First-principles data

r2SCAN predicts that LaScPd6 (P4/mmm) has an interband ε2 (3 eV) of 17 and an interband ε2 (5 eV) of 9.8.